Computed values

LAK on r²SCAN geometries predicts that a Ga atom (bonded to 4 O; 3.66 Å from the defect) at an O vacancy holding one H (charge +1; as H on metal; the missing O was bonded to 1 In and 3 Zn; nearest metals Zn at 1.8 Å, Zn at 2.0 Å, In at 2.2 Å, Zn at 2.6 Å and Ga at 3.3 Å) in amorphous InGaZnO4 (a-InGaZnO4) (remark: such values missed their lab check; a learned potential made the glass) has a quadrupole coupling C_Q of ⁷¹Ga of 11.1 MHz.